Computed values

iridium monosilicide (Pnma, no. 62), Si vacancy
functional: RPBE + transition-state theory with r2SCAN vibrations
remark: the same calculation in r2SCAN missed its lab check on diffusion in compounds; the perfect crystal would probably distort at 0 K; a lower path may exist; the crystal distorts easily, so it may depend on the cell; an unusually small prefactor, for which the harmonic approximation is untested
log10(D_defect,a / cm² s⁻¹) at 300 °C: -15.8

aqueous [TiCl(H2O)5]³⁺ ion, geometry: octahedral, multiplicity: 1
functional: ωB97M-V/SMD//B3LYP-D4 with no outer waters
Ti partial atomic charge (IAO): 1.53 e
IAO charge on the Cl ligand: -0.19 e
mean IAO charge of the aqua ligands: 0.33 e
most positive H atomic charge (IAO): 0.479 e

zinc-blende Si0.5Ge0.5 (F-43m, no. 216), interstitial Si, an ordered alloy, charge +1, spin 1/2, about C1 symmetry, nucleus: Ge with 5 Si at 2.39 to 2.76 Å and 2 Ge at 2.49 to 2.77 Å, part of the defect, 2.39 Å from the atom with the most spin
functional: r2SCAN on HSE06 geometries
remark: this charge is never the stable one; sensitive to the k-mesh; rough, as it's sensitive to the k-mesh; the isotropic part lacks core polarization
isotropic hyperfine coupling A_iso of the ⁷³Ge nucleus: 2.58 MHz
⁷³Ge dipolar hyperfine constant T (A∥ = a_iso + 2T): -5.65 MHz

gaseous 1-dimethylamino-2-methyl-2-propanol (Hdmamp), O atom (bonded to H and C), isolated molecule
functional: r2SCAN ΔSCF on r2SCAN+rVV10 geometries
oxygen 1s ionisation energy referred to the vacuum level and calibrated against one measured line: 537.72 eV
O 1s CLS relative to O coordinated to 2 H in an isolated H2O molecule: -2.18 eV
initial-state term of ΔE_B(O 1s) relative to O attached to 2 H in H2O gas: -0.63 eV
final-state contribution to the O 1s core-level shift relative to O bonded to 2 H in gas-phase H2O: -1.55 eV

amorphous SiO2 with 4.1 OH/nm², reaction O-[C3H9Si]* + Hf(MeCp)2Me2 → O-Hf(MeCp)2Me* + [C3H9Si]Me (Hf(MeCp)2Me2 = dimethylbis(methylcyclopentadienyl)hafnium) at a full inhibitor layer of (dimethylamino)trimethylsilane (bound by SiMe3(NMe2) + H* → SiC3H9* + C2H7N; 2.8 per nm²), 1.45 nm² periodic slab model
functional: rev-vdW-DF2//r2SCAN+rVV10
remark: not checked against measurements; one patch of a glass that a learned potential made; the slab has a lower form
reaction energy to the adsorbed products, relative to the separated reactants: 0.13 eV
energy of the separated products relative to the separated reactants: -0.66 eV

4H-SiC(000-1) covered with H, neutral N atom on C's site, 0.98 nm² simulation cell
functional: r2SCAN+rVV10
remark: this method missed its lab check
E_seg (atomic layer 5 → 3, negative if favorable): 0.12 eV
segregation energy from the fifth atomic layer to the top atomic layer, with that site's H gone to the gas as ½ H2 (negative if favourable): -1.54 eV

Hf2Au (I4/mmm), r2SCAN structure
functional: r2SCAN + Boltzmann transport with a constant relaxation time
remark: this method missed its lab check on Hall coefficients for a constant mean free path
normal Hall coefficient at 295 K (low field along a, negative for n-type conduction): 8.63 ×10⁻¹⁰ m³/C
normal Hall coefficient at 295 K in a weak magnetic field parallel to c (negative for n-type conduction): 1.69 ×10⁻¹⁰ m³/C
ordinary Hall coefficient R_0 in the weak-field limit at 295 K, averaged over directions (negative for electron-like carriers): 6.32 ×10⁻¹⁰ m³/C

wurtzite GaN with La on 16.7% of the cation sites, stress-free, one quasi-random Ga40La8N48 cell, single domain
functional: GGA-PBEsol
remark: the same calculation in r2SCAN+rVV10 missed its lab check
piezoelectric coefficient d33: 5.9 pm/V
piezoelectric coefficient d31: -3.1 pm/V
piezoelectric coefficient d15: -7.2 pm/V
d33,f (clamped film, along c): 3.60 pm/V

amorphous InGaZnO4 (cooled at 270 K/ps), O atom (bonded to 2 Ga and 1 Zn; 2.93 Å from the defect) at an O vacancy (charge +2; the missing O was bonded to 1 In, 1 Ga and 2 Zn; nearest metals Ga at 2.2 Å, In at 2.4 Å, Zn at 2.7 Å, Zn at 2.9 Å and Ga at 3.3 Å)
functional: r²SCAN
remark: such values missed their lab check; a learned potential made the glass
C_Q(¹⁷O): 5.42 MHz
quadrupolar asymmetry: 0.83

4H-SiC (P63mc), Cu on Si's site, 4H polytype, hexagonal (h) Si site, neutral, 3 unpaired electrons, 1e20 defects/cm³, averaged over directions
functional: HSE06 (partly with r2SCAN force constants) + T-matrix and Boltzmann transport
remark: the same calculation in r2SCAN missed its lab check; leaves out scattering by the defect's spin or reorientation; from a small supercell, whose images affect the defect strongly
lattice contribution to thermal conductivity at 300 K including boundary scattering with L_b = 20 nm: 25.3 W/m-K
lattice contribution to thermal conductivity at 300 K including boundary scattering with L_b = 100 nm: 53.2 W/m-K
lattice contribution to thermal conductivity at 300 K including boundary scattering with L_b = 1000 nm: 94.0 W/m-K

amorphous Si2N2O, one N2 molecule, at one cell's lowest site, centred 2.62 Å from the nearest atom of the undisturbed glass, closest contact N to O 2.55 Å
functional: r2SCAN+rVV10
remark: not checked against measurements; a learned potential made the glass; for the intact gas, which may also react with the glass
energy of solution from the gas phase (negative if energetically favourable): 0.18 eV
ZPE correction to E_sol: 0.05 eV

amorphous Al2O3 with 7.2 OH/nm², full inhibitor layer of pentanenitrile (bound by BuCN + H* → C5H10N*), inhibitor coverage 4.5 nm⁻² (molecules), 1.11 nm² cell
functional: r2SCAN+rVV10
remark: one patch of a glass that a learned potential made; sensitive to the site; some protons have moved; the slab has a lower form; this layer may not form
van der Waals surface coverage: 0.96
maximum pinhole diameter: 1.0 Å
average layer height above the surface, taken at the molecules' uppermost atoms: 5.7 Å

amorphous TiO2 with 4.1 OH/nm², reaction C2H5O* + H2O → EtOH + OH* at a full inhibitor layer of ethanol (bound by EtOH + OH* → C2H5O* + H2O; 4.1 per nm²), at a gas pressure of 10 Pa, in a 1.46 nm² simulation cell
functional: transition-state theory on ωB97M-V//r2SCAN+rVV10
remark: r2SCAN+rVV10 missed its lab check on layers' densities and losses; one patch of a glass that a learned potential made
activation energy for reaction out of the adsorbed state from the Arrhenius equation at 250 °C: 0.80 eV
common logarithm of the forward reaction rate coefficient (per second, from the adsorbed state) at 250 °C: 5.1
log10 of the rate constant of the reverse reaction in s⁻¹ at 250 °C: 9.4
Arrhenius activation energy for product desorption into the gas phase at 250 °C: 0.65 eV
base-10 logarithm of the product desorption rate constant in s⁻¹ at 250 °C: 11.4
log10 of the reactive sticking probability at 250 °C: -4.5

diamond cubic elemental silicon (Fd-3m, no. 227), Se on a lattice site adjacent to N at an interstitial site, charge +1, Cs symmetry, local vibrational mode: the 3rd highest of 3, mostly of atoms other than the defect's N
functional: PBEsol at r2SCAN's lattice
harmonic vibrational frequency (64-site supercell, single k-point): 578 cm-1

tantalum incorporated at one Si lattice site 0.4 Å beneath the TaSi2(10-12) surface (Si-terminated)
functional: rev-vdW-DF2
remark: this method missed its lab check on pure metals
substitution energy of Ta for Si relative to bulk Ta and bulk Si: 1.97 eV
energy of segregation from the corresponding site 4.2 Å deep to this site (negative if favorable): 0.16 eV

Rh(CH2CHCH2)3* + O* → Rh(CH2CHCH2)2(CH2CHCH)* + OH* on Rh(111) (5.1 O/nm² precoverage), periodic surface cell of 1.57 square nanometres
functional: RPBE//rev-vdW-DF2
remark: the clean surface's cell may differ in width
transition-state energy relative to that on the clean surface, both referenced to the gas phase: 0.53 eV

gaseous COF2⁻, doublet, anion of: carbonyl fluoride
functional: ωB97X-D3(BJ)
Hirshfeld charge q(C): -0.05 e
Hirshfeld charge q(O): -0.45 e
Hirshfeld charge per F atom: -0.25 e
spin population (Hirshfeld) of the carbon atom: 0.58
spin population (Hirshfeld) of the oxygen atom: 0.21
Hirshfeld ρ_s per F atom: 0.10

gaseous As(OH), name: hydroxoarsenic
functional: ωB97X-D3(BJ)
harmonic wavenumber of normal mode 1 of 3 in order of increasing frequency: 711 cm-1
harmonic wavenumber of normal mode 2 of 3 in order of increasing frequency: 885 cm-1
harmonic wavenumber of normal mode 3 of 3 in order of increasing frequency: 3863 cm-1

perfect crystal of fcc Ir, pulled normal to (111) at 0 K with the lateral lattice held and no shear, in its smallest cell, which allows no slip
functional: r²SCAN
mean lateral stress (at the highest normal stress, tension positive): 19.4 GPa

gas-phase ion-pair dissociation e⁻ + WCl4 → WCl3⁺ + Cl⁻ + e⁻
functional: r2SCAN-D4//ωB97X-D3(BJ)
remark: not checked against measurements; a ground state's spin is unsure
thermochemical threshold at 0 K: 8.52 eV

diamond-cubic Ge (Fd-3m), C on Ge's site next to interstitial H, net spin 1 μB at charge 0 and 0 μB at charge -1, in a metastable form at charge 0
functional: HSE06 + one-dimensional multiphonon theory
remark: it has rearranged away from the named sites; from an extrapolated curve; such values missed their lab check badly, and real capture can be far faster
electron-capture cross section of the 0 charge state at 300 K, direct multiphonon process: 1.9e-15 cm²
electron-capture cross section of the 0 charge state at 150 K, direct multiphonon process: 3.5e-16 cm²
electron-capture cross section of the 0 charge state at 450 K, direct multiphonon process: 3.2e-15 cm²
direct multiphonon electron capture coefficient at 300 K for the defect in charge state 0: 4.8e-08 cm³/s
local Arrhenius activation energy of the electron-capture cross-section σ_n at about 300 K, trap charge 0 before capture: 0.04 eV

dissociation of adsorbed CH3N(C)CH2CNCH2 into adsorbed CH3N(C)CH2CNCH and H on Ni(111)
functional: harmonic transition-state theory on rev-vdW-DF2
remark: this method missed its lab check on barriers
200 °C forward rate constant, log10(k/s⁻¹): 9.0
300 °C forward rate constant, log10(k/s⁻¹): 9.8
400 °C forward rate constant, log10(k/s⁻¹): 10.4
base-10 logarithm of the per-site reverse rate constant in s⁻¹ at 300 °C and unit coverages: 7.8

clean Mo(110), bis(2,4-dimethylpentadienyl)ruthenium adsorbed, 1.12 nm² periodic slab model
functional: transition-state theory on r2SCAN+rVV10
remark: the adsorbed molecule has a nearly broken bond
activation energy for molecular desorption from the Arrhenius equation at 250 °C: 5.04 eV
log10(A_des / s⁻¹) for molecular desorption at 250 °C: 20.4
log10[k_des,mol (s⁻¹)] at 150 °C: -39.6
log10[k_des,mol (s⁻¹)] at 250 °C: -28.1
log10[k_des,mol (s⁻¹)] at 350 °C: -20.3
log10[k_des,mol (s⁻¹)] at 450 °C: -14.7

pseudomorphic Co on Fe(100)
functional: r2SCAN+rVV10
remark: this method missed its lab check on wetting
first-layer binding energy per atom with respect to isolated gas-phase atoms (positive if bound): 4.94 eV
first-monolayer subsurface energy relative to the surface overlayer, per atom (negative if burial is favoured): -0.32 eV

bare Mo(110) vs. AlN(0001), surface Al atoms ¾ NH2-capped and ¼ NH3-capped, initial uptake of Mo(CO)6 with no inhibitor, precursor supplied at 10 Pa
functional: transition-state theory on r2SCAN+rVV10 (no better than guessing on published processes)
remark: this method missed its lab check on sticking probabilities; first steps on ideal surfaces, not a film's selectivity; this approach missed its lab check on selectivity; uptake on Mo(110) may be too high
base-10 logarithm of the uptake rate on Mo(110) relative to AlN at 150 °C: 15.9
base-10 logarithm of the uptake rate on Mo(110) relative to AlN at 250 °C: 13.6
base-10 logarithm of the uptake rate on Mo(110) relative to AlN at 350 °C: 11.9

HF-induced splitting of the Si–N bond in a water-solvated silicon nitride cluster (Si(NH2)3-N(SiH3)2), with 3 extra explicit water molecules and 1 M etchant, via an associative route
functional: DLPNO-CCSD(T)/CBS//B3LYP-D4 plus ωB97M-V/SMD solvation
remark: this method missed its lab check; probably overstates the barrier, as another protonated group would leave first; ωB97M-V's Si-N barriers are far below those from measured etch rates
Gibbs energy of activation at 25 °C taken as the largest increase from the reactants or any preceding minimum on or off the reaction path: 78.7 kJ/mol
log10 of the per-bond transition state theory rate in s⁻¹ at 25 °C in 1 M etchant: -1.0

ZrO2 (Pca2₁), on a (111) polar-phase template at -2% epitaxial strain, each phase in its own minimum-energy orientation
functional: r²SCAN
remark: not checked against measurements
pseudocubic lattice parameter, shortest axis: 5.044 Å
intermediate pseudocubic lattice parameter: 5.059 Å
largest of the three pseudocubic cell lengths: 5.238 Å

isolated system of one neutral nitrogen atom and one neutral tellurium atom, state: lowest found, ratio: interaction energy / unscreened nuclear repulsion energy
functional: scalar-relativistic r2SCAN
remark: not checked against measurements
screening function at r = 0.15 Å: 0.339
screening function at r = 0.2 Å: 0.261
screening function at r = 0.25 Å: 0.202
screening function at r = 0.3 Å: 0.159
screening function at r = 0.35 Å: 0.129
screening function at r = 0.4 Å: 0.107

Cu2O(100) slab with 5.6 bridge-bonded OH per nm² (native Cu oxide model), reaction Mo(C6H6)2 → Mo(C6H6)* + C6H6, at a gas pressure of 10 Pa, in a 1.43 nm² simulation cell
functional: transition-state theory on HSE06-D3(BJ)//r2SCAN+rVV10
remark: r2SCAN+rVV10 missed its lab check on sticking probabilities; a higher saddle may lie on the way; a lower path may exist; an unconfirmed saddle; its electronic state is in doubt; with estimated vibrations
activation energy for reaction out of the adsorbed state from the Arrhenius equation at 250 °C: 1.78 eV
common logarithm of the forward reaction rate coefficient (per second, from the adsorbed state) at 250 °C: -3.6

amorphous In-Ga-Zn-O (In:Ga:Zn = 1:4:1), In atom (neighbours O at 2.06, 2.11, 2.14, 2.20 and 2.24 Å; nearest metal Zn at 2.94 Å; 4.86 Å from the defect) at an O vacancy (charge +1; the missing O was bonded to 1 In and 2 Ga; nearest metals Ga at 1.5 Å, Ga at 1.8 Å, In at 2.2 Å, Ga at 3.4 Å and In at 3.4 Å)
functional: LAK on r2SCAN geometries
remark: not checked against measurements; a learned potential made the glass; the isotropic part lacks core polarization; this form is never the stable one in HSE06
isotropic part of the ¹¹⁵In hyperfine tensor: 39.6 MHz
¹¹⁵In HFCC (smallest-magnitude principal component): 37.3 MHz
principal value of A(¹¹⁵In) with the second-largest magnitude: 37.8 MHz
principal value of A(¹¹⁵In) with the largest magnitude: 43.7 MHz

alpha-quartz germanium(IV) oxide (P3121, no. 152), oxygen divacancy, charge -1, spin 1/2, about C2 symmetry, nucleus: Ge with 3 O at 1.80 to 1.82 Å, 2.74 Å from the atom with the most spin, mean of 2 alike
functional: r2SCAN on HSE06 geometries
e²qQ/h of ⁷³Ge: 47.2 MHz
atomic spin population (Voronoi partitioning): 0.192 electrons

isolated system of one neutral fluorine atom and one neutral lutetium atom, state: lowest found, ratio: interaction energy / unscreened nuclear repulsion energy
functional: scalar-relativistic r2SCAN
remark: not checked against measurements
screening function at r = 0.5 Å: 0.0504
screening function at r = 0.6 Å: 0.0328
screening function at r = 0.7 Å: 0.0211
screening function at r = 0.8 Å: 0.0136
screening function at r = 0.9 Å: 0.00888
screening function at r = 1 Å: 0.00581